Y3Pt7Si4 in C2/m by DFT (r2SCAN) => average interband contribution to Im(ε) in the 800–2500 nm range 34
Sr2Ni3ZnAs4 in P-4m2 by DFT (r2SCAN) => average interband contribution to Im(ε) in the 800–2500 nm range 28
EuCr2As2 in I4/mmm by DFT (r2SCAN) => average interband contribution to Im(ε) in the 800–2500 nm range 20
LaNi2Ge2 in P4/nmm by DFT (r2SCAN) => average interband contribution to Im(ε) in the 800–2500 nm range 30
MoPd2Cu in P4/mmm by DFT (r2SCAN) => average interband contribution to Im(ε) in the 800–2500 nm range 46
Zr4SnSbN2 in P-6m2 by DFT (r2SCAN) => average interband contribution to Im(ε) in the 800–2500 nm range 35
La2Ir2Cu in Immm by DFT (r2SCAN) => average interband contribution to Im(ε) in the 800–2500 nm range 28
TiPd12Sn3 in P4/mmm by DFT (r2SCAN) => average interband contribution to Im(ε) in the 800–2500 nm range 48
SrRuZn3 in C2/m by DFT (r2SCAN) => average interband contribution to Im(ε) in the 800–2500 nm range 30
BaSr4Al9 in R-3m by DFT (r2SCAN) => average interband contribution to Im(ε) in the 800–2500 nm range 35
Ba2Zn4GaSi3 in P-4m2 by DFT (r2SCAN) => average interband contribution to Im(ε) in the 800–2500 nm range 22
CoGa2Al in Cmcm by DFT (r2SCAN) => average interband contribution to Im(ε) in the 800–2500 nm range 29
Ni2BiS in Pmma by r2SCAN+rVV10 => average interband contribution to Im(ε) in the 800–2500 nm range 20
Ni4Rh3Zn in I4/mmm by DFT (r2SCAN) => average interband contribution to Im(ε) in the 800–2500 nm range 76
Ti (titanium) in Ibam by DFT (r2SCAN) => average interband contribution to Im(ε) in the 800–2500 nm range 40
Sc2MoC3 in Pbam by DFT (r2SCAN) => average interband contribution to Im(ε) in the 800–2500 nm range 28
NbVFe in Imma by DFT (r2SCAN) => average interband contribution to Im(ε) in the 800–2500 nm range 43
LaZrTaN3 in P2_1/m by DFT (r2SCAN) => average interband contribution to Im(ε) in the 800–2500 nm range 18
ScMg2Au in P4mm by DFT (r2SCAN) => average interband contribution to Im(ε) in the 800–2500 nm range 36
CuAu3In in Pmmn by DFT (r2SCAN) => average interband contribution to Im(ε) in the 800–2500 nm range 49
Hf2Zn2In in Cmmm by DFT (r2SCAN) => average interband contribution to Im(ε) in the 800–2500 nm range 28
Sc3Ir4Sn in R-3m by DFT (r2SCAN) => average interband contribution to Im(ε) in the 800–2500 nm range 36
BaRuSb2 in Cmcm by r2SCAN+rVV10 => average interband contribution to Im(ε) in the 800–2500 nm range 23
cubic rhenium trioxide by DFT (r2SCAN) => average interband contribution to Im(ε) in the 800–2500 nm range 1.0